Computed values

According to PET-OMat-S (machine-learned potential), Hf₂WTaC₄ (space group C2/m, #12) has a shear modulus (Hill average) of 192.4 GPa, a Young's modulus (Hill average) of 470.7 GPa, a Poisson's ratio (Hill average) of 0.223, a longitudinal speed of sound in a polycrystal of 6.255 km/s, a transverse speed of sound in a polycrystal of 3.733 km/s and an elastic Debye temperature of 543.8 K. According to MACE-MPA-0 (machine-learned potential), Co₈HfMg₃ (space group P3m1, #156) has a shear modulus (Hill average) of 58.82 GPa, a Young's modulus (Hill average) of 154.4 GPa, an elastic constant C11 of 223.3 GPa, an elastic constant C12 of 103.3 GPa, an elastic constant C13 of 90.88 GPa and an elastic constant C33 of 220.8 GPa. According to CHGNet 0.3.0 (machine-learned potential), WGd₂O₆ (space group I4̄2m, #121) has a shear modulus (Hill average) of 15.90 GPa, a Young's modulus (Hill average) of 45.48 GPa, an elastic constant C11 of 134.3 GPa, an elastic constant C12 of 100.7 GPa, an elastic constant C13 of 86.97 GPa and an elastic constant C33 of 165.5 GPa. At the DFT (PBEsol) level, InGaAl2Sb4 (space group R3m) shows a shear modulus (Hill average) of 26.13 GPa, a Young's modulus (Hill average) of 66.72 GPa, an elastic constant C11 of 88.03 GPa, an elastic constant C12 of 32.92 GPa, an elastic constant C13 of 27.51 GPa and an elastic constant C33 of 96.54 GPa. At the PET-MAD-S 1.6 (machine-learned potential) level, Be4CdTe5 (space group P3m1) shows a shear modulus (Hill average) of 29.56 GPa, a Young's modulus (Hill average) of 73.98 GPa, an elastic constant C11 of 87.06 GPa, an elastic constant C12 of 29.39 GPa, an elastic constant C13 of 24.16 GPa and an elastic constant C33 of 120.0 GPa. At the MACE-MPA-0 (machine-learned potential) level, Sr2PdAg (space group Fm-3m) shows a shear modulus (Hill average) of 14.20 GPa, a Young's modulus (Hill average) of 36.85 GPa, an energy relative to the P21/m structure of 68.09 meV/atom, a Poisson's ratio (Hill average) of 0.298, a longitudinal speed of sound in a polycrystal of 2.933 km/s and a transverse speed of sound in a polycrystal of 1.574 km/s. At the MACE-MPA-0 (machine-learned potential) level, VNbMn₂O₈ (space group P2/m, #10) shows a shear modulus (Hill average) of 70.13 GPa, a Young's modulus (Hill average) of 181.5 GPa, a Poisson's ratio (Hill average) of 0.294, a longitudinal speed of sound in a polycrystal of 7.186 km/s, a transverse speed of sound in a polycrystal of 3.881 km/s and an elastic Debye temperature of 574.0 K. At the SevenNet-0 (machine-learned potential) level, Ga₃CuNiPdY₃ (space group P6̄, #174) (remark: doubtful: it relaxed to a cell whose proportions differ from the given one's by over 8%) shows a shear modulus (Hill average) of 15.72 GPa, a Young's modulus (Hill average) of 44.58 GPa, an elastic constant C11 of 111.6 GPa, an elastic constant C12 of 78.14 GPa, an elastic constant C13 of 84.69 GPa and an elastic constant C33 of 95.50 GPa. At the PET-OMat-S (machine-learned potential) level, AgCuMgI₄ (space group Ama2, #40) shows a shear modulus (Hill average) of 6.44 GPa, a Young's modulus (Hill average) of 16.83 GPa, a highest zone-centre vibration of the computed cell of 250.3 cm⁻¹, an energy relative to the I-4 order of 7.411 meV/atom, a Poisson's ratio (Hill average) of 0.306 and a longitudinal speed of sound in a polycrystal of 2.243 km/s. At the DFT (PBEsol) level, Mn2GaS4 (space group Fd-3m) (remark: not the ground state; doubtful: the run may have ended in a false, metastable or unconverged electronic or spin state) shows a shear modulus (Hill average) of 25.53 GPa, a Young's modulus (Hill average) of 21.33 GPa, an elastic constant C11 of 22.06 GPa and an elastic constant C12 of -6.10 GPa. At the PET-OMat-S (machine-learned potential) level, Ta5Hf4Ni (space group P4/mmm) shows a shear modulus (Hill average) of 21.39 GPa, a Young's modulus (Hill average) of 61.03 GPa, an elastic constant C11 of 200.9 GPa, an elastic constant C12 of 74.02 GPa, an elastic constant C13 of 135.8 GPa and an elastic constant C33 of 160.7 GPa. At the PET-OMAD-S+D3(BJ) (machine-learned potential) level, GaCdAgTe₃ (space group Cm, #8) (Cm ordered phase, 57% dissimilar pairs) shows a shear modulus (Hill average) of 15.19 GPa, a Young's modulus (Hill average) of 41.40 GPa, a highest zone-centre vibration of the computed cell of 232.4 cm⁻¹, an energy relative to the Cm order with 71% unlike pairs of 1.675 meV/atom, a Poisson's ratio (Hill average) of 0.362 and a longitudinal speed of sound in a polycrystal of 3.382 km/s.